DFT results

We ran PET-OMat-S (machine-learned potential) on PdAg2Zn2 [R-3m] and found that its heat of formation is -0.22 eV atom⁻¹. When Pd5S5O3 [Cm] is calculated with MS1 (remark: doubtful: it includes the strain energy of another functional's geometry), the heat of formation is -0.23 eV atom⁻¹.